Calculated properties

Formula, Space group, Theory, Excess enthalpy over a mechanical mixture of Fd3̄m CuAl₂O₄ and Fd3̄m CuGa₂O₄ [meV/atom], Poisson's ratio (Voigt–Reuss–Hill average), Longitudinal sound velocity vl (polycrystalline) [km s⁻¹], Shear sound speed (polycrystalline) [km s⁻¹], Debye characteristic temperature from elastic data [K]
Al₃Cu₂GaO₈, "R3̄m, no. 166", DFT-PBEsol, 3.385, 0.368, 7.323, 3.345, 527.6